First-principles data

Compound & Space group & System & Theory & Remark & Result \\
\hline
cubic BN & - & C–C defect pair (C_N–C_N), minimum-energy configuration at every charge state & DD-r2SCAN & not checked against measurements & transition level ε(0/-) measured from the VBM 1.98 eV; rate of change with pressure of E_T − E_V for the (0/-1) level 3 meV/GPa; pressure derivative of the (0/-1) level depth below the conduction-band minimum 1 meV/GPa \\
InAl3As4 & P-43m & Cu on In's site, an ordered alloy & r2SCAN with HSE06 band edges & less sure for a partly filled d or f shell; a charge may not be stable; this method missed its lab check & transition level ε(+/0) measured from the VBM 0.07 eV; transition level ε(+/0) measured down from the CBM 2.08 eV \\
3C-GaP & - & As substituting for Ga, minimum-energy configuration at every charge state & r²SCAN & not checked against measurements & transition level ε(+/0) measured from the VBM 0.85 eV; rate of change with pressure of E_T − E_V for the (+1/0) level 15 meV/GPa; pressure derivative of the (+1/0) level depth below the conduction-band minimum -34 meV/GPa \\
YAl3N4 & Cm & Ce substituting for Y, ordered alloy & HSE06 & less sure for a partly filled d or f shell; the host's gap may be too narrow; not checked against measurements & transition level ε(+/0) measured from the VBM 2.28 eV; transition level ε(+/0) measured down from the CBM 1.45 eV \\
beta-Ga2O3 & C2/m & Co on Ga's site, on the Ga site with 6 O neighbours at a mean 2.00 Å, net spin 2 μB at charge 0 and 3 μB at charge -1, in a metastable form at charge 0 & HSE06 & a lower electronic state was found & transition level ε(0/-) measured from the VBM 2.17 eV; transition level ε(0/-) measured down from the CBM 2.04 eV \\
beta-Si3N4 & - & Fe substituting for Si, minimum-energy configuration at every charge state & DD-r2SCAN & not checked against measurements & transition level ε(-/2-) measured from the VBM 4.42 eV; rate of change with pressure of E_T − E_V for the (-1/-2) level 17 meV/GPa; pressure derivative of the (-1/-2) level depth below the conduction-band minimum -3 meV/GPa \\
rhombohedral perovskite LaAlO3 & - & Ca–vacancy defect pair (Ca_La–V_O), minimum-energy configuration at every charge state & HSE06 & the pair may not be bound; its two charges lie on unlike sites or axes; not checked against measurements & transition level ε(0/-) measured from the VBM 4.13 eV \\
wurtzite GaN & - & As–vacancy defect pair (As_N–V_N), total magnetization (μB): 1 for q = +2, 0 for q = +1 & DD-r2SCAN & one charge is never the lowest (negative U) & transition level ε(2+/+) measured from the VBM 0.71 eV; transition level ε(2+/+) measured down from the CBM 2.98 eV \\